Task: estimate the r²SCAN result for tetragonal Pt9Ta2Mg (space group P4/mmm, no. 123) (remark: metallic, and in good metals electrons carry most of the heat).
Answer: K/μ 2.17, longitudinal wave velocity 4.57 km s⁻¹, shear sound velocity 2.44 km s⁻¹, mean sound speed 2.73 km s⁻¹, TD 326 K and κ_min 0.85 W m-1 K-1

Q: What does r2SCAN+U give for triclinic Mn2Ca3SbO9 (space group P-1, no. 2)?
A: The theoretical Eg is 0.00 eV.

Q: What does r²SCAN give for FrRh5S8 (space group C2/m)?
A: The average volume per atom is 19.3 Å3/atom.

Q: What does r2SCAN+rVV10 give for RbTlCl2 (space group P4/mmm)?
A: The centroid of the occupied Cl 3p PDOS (E_VBM = 0) is -1.77 eV.

Q: What does r²SCAN give for tetragonal RuYAsO (space group P4/nmm, no. 129)?
A: The formation enthalpy is -2.06 eV/atom.

Q: What does r²SCAN give for monoclinic AcY2Li3S6 (space group C2/m, no. 12)?
A: The mean Li Bader volume is 4.1 Å3, the mean Y Bader volume is 14.4 Å3, the mean Ac Bader volume is 23.8 Å3 and the mean S Bader volume is 33.5 Å3.

Task: estimate the r²SCAN result for tetragonal InFeZr2 (space group P4/mmm, no. 123).
Answer: volume-normalized absorption cross section of a small nanosphere in water (400–700 nm) 11 μm²/μm³ and volume-normalized absorption cross section of a small nanosphere in water (700–1350 nm) 4.4 μm²/μm³

Task: estimate the r²SCAN result for tetragonal AgCa8N4 (space group I4/m, no. 87).
Answer: mean Bader charge on silver atoms -1.89 e, mean Bader charge on calcium atoms 1.31 e and mean Bader charge on nitrogen atoms -2.10 e

Task: estimate the r²SCAN result for Sc3TaN4 (space group Cmmm).
Answer: resistivity–mean free path product along the worst axis 14.2 ×10⁻¹⁶ Ω m²

Q: What does r²SCAN give for monoclinic HfLaF7 (space group P2_1, no. 4)?
A: The occupation n_2p per F atom is 5.5 and the centroid of the occupied F 2p PDOS (E_VBM = 0) is -1.39 eV.

Q: What does r2SCAN shifted to the HSE06 gap give for rhombohedral IrBaF6 (space group R-3m, no. 166)?
A: The n(E ⊥ c) at 589 nm is 1.75 and the real part of the refractive index for E ∥ c at 589 nm is 1.77.

Task: estimate the r²SCAN result for monoclinic In2TlSr8 (space group C2/m, no. 12).
Answer: ħω_p 1.39 eV, Fermi velocity vF (rms) 3.26 ×10⁵ m/s, ρ0λ product 89.7 ×10⁻¹⁶ Ω m², minimum unscreened plasma frequency 0.99 eV, Drude plasma energy (maximum over directions) 1.68 eV and figure of merit ρλ along the optimal transport axis 62.1 ×10⁻¹⁶ Ω m²

Task: estimate the r²SCAN result for tetragonal ordered Ag3In0.2Al0.8 (space group P4/mmm, no. 123).
Answer: volume-normalized absorption cross section of a small nanosphere in water (400–700 nm) 23 μm²/μm³ and volume-normalized absorption cross section of a small nanosphere in water (700–1350 nm) 2.4 μm²/μm³

Task: estimate the r²SCAN result for tetragonal PtRh4La2Sb3 (space group P-4m2, no. 115).
Answer: density of states at the Fermi energy 0.54 per eV per atom

Task: estimate the r2SCAN+rVV10 result for Ag5PTe4Br2 (space group Amm2).
Answer: average volume per atom 27.2 Å3/atom

Task: estimate the r2SCAN+rVV10 result for trigonal CaBr2·6H2O (space group P321, no. 150).
Answer: bulk modulus B 26 GPa